{"formula": "LaScNi2", "sg": "R-3m", "xc": "DFT-r2SCAN", "Re ε_r at 633 nm wavelength": -8.5, "dielectric loss factor ε″ at 633 nm wavelength": 25}